{"formula": "zinc-blende SiGe", "sg": "F-43m", "case": "vacancy of Si next to interstitial F, an ordered alloy, net spin 2 μB at charge -1 and 1 μB at charge -2", "xc": "HSE06 + one-dimensional multiphonon theory", "remark": "the same atoms are lower as another defect; the spin is unsure; such values missed their lab check badly, and real capture can be far faster", "direct NMP electron capture cross section, 300 K, charge state -1 [cm²]": 1.1e-16, "direct NMP electron capture cross section, 150 K, charge state -1 [cm²]": 4.5e-17, "direct NMP electron capture cross section, 450 K, charge state -1 [cm²]": 1.5e-16, "C_n (300 K, direct multiphonon capture, defect charge q = -1 before capture) [cm³/s]": 2.3e-09, "apparent activation energy for thermally activated electron capture, from σ_n(T) near 300 K, capture at charge -1 [eV]": 0.02}
{"formula": "gas-phase reaction TiF4(OMe2) → TiF4 + Me2O", "xc": "PBE0-D3(BJ)", "Ti-O bond length to the leaving ligand in the reactant [Å]": 2.263, "total Mayer-Wiberg bond order to the leaving ligand": 0.21, "k_rel (relaxed force constant) of the bond undergoing dissociation [N/m]": 58, "QTAIM charge of the leaving ligand in the reactant [e]": 0.07, "vertical electronic dissociation energy (unrelaxed fragments) [kJ mol⁻¹]": 95}
{"formula": "surface decomposition of CHNH2* to CHNH* + H* on the Al termination of RuAl(100)", "xc": "rev-vdW-DF2", "breaking N-H bond distance at the TS [Å]": 1.30, "modulus of the imaginary harmonic frequency of the transition structure on a rigid slab [cm^-1]": 1304, "net charge on the adsorbate at the saddle point (Bader partitioning) [e]": -1.41, "zero-point energy contribution to the forward activation barrier [eV]": -0.18}
{"formula": "gaseous VO(OH)", "case": "name: hydroxooxovanadium", "xc": "binary-encounter-Bethe (BEB) theory on Hartree-Fock orbitals with an ωB97M-V threshold", "remark": "not checked against measurements; Hartree-Fock's electronic state may differ from DFT's", "total electron-impact ionization cross section at 10 eV [Å²]": 0.134, "total electron-impact ionization cross section at 12 eV [Å²]": 0.370, "total electron-impact ionization cross section at 15 eV [Å²]": 1.08, "total electron-impact ionization cross section at 20 eV [Å²]": 2.50, "total electron-impact ionization cross section at 30 eV [Å²]": 4.50, "total electron-impact ionization cross section at 50 eV [Å²]": 6.31}
{"formula": "HfO2 layer on the (001) surface of silicon", "case": "Hf atom (bonded to 5 O at 1.94 to 2.26 Å; 2.0 Å from the defect's centre; 2.6 Å into the amorphous HfO2 from the interface) at an O vacancy (charge +2; 4.2 Å into the amorphous HfO2 from the interface) in a stack", "xc": "HSE06", "remark": "one small model of the interface; includes a wider rearrangement of the stack; atoms move off their sites; the defect has rebonded away from its first site; not converged with the cell's size", "IAO-derived net atomic charge q(Hf) in the ground state [e]": 1.62}
{"formula": "Ru(0001) surface with a 1/4 ML p(2×2) oxygen adlayer in hcp hollow sites", "case": "surface Ru atom (bonded to 9 Ru, and to C of the adsorbate; 1.2 Å below the adsorbate-free surface's top heavy atom) beside intact adsorbed HCHO, 0.99 nm⁻² coverage", "xc": "PBEsol ΔSCF on r2SCAN+rVV10 geometries", "Fermi-referenced Ru 3d5/2 XPS binding energy calibrated to a single measured peak [eV]": 279.53, "Ru 3d5/2 chemical shift referenced to the substrate's own Ru 3d5/2 line [eV]": -0.47}
{"formula": "the reaction AlH(CH3)2* → Al(CH3)2* + H* on Al/Co-terminated CoAl(110)", "xc": "optB88-vdW//rev-vdW-DF2", "remark": "this method puts whole depositions too far uphill", "reaction energy with each species adsorbed separately [eV]": -0.01}
{"formula": "NiAl", "sg": "Pm-3m", "case": "Br_i migration", "xc": "r2SCAN + harmonic transition-state theory", "remark": "not checked against measurements; the small cell strains the interstitial, raising its energy; the small cell strains the saddle, raising its energy; most of the impurity would be trapped at vacancies, so a measured diffusivity would be lower", "base-10 logarithm of the diffusivity D (m²/s) at 100 °C": -12.2, "base-10 logarithm of the diffusivity D (m²/s) at 400 °C": -9.9, "base-10 logarithm of the diffusivity D (m²/s) at 800 °C": -8.9, "diffusion activation energy Q (from the slope of the Arrhenius plot at 400 °C) [eV]": 0.37, "base-10 logarithm of the Arrhenius prefactor for diffusion in m²/s at 400 °C": -7.2}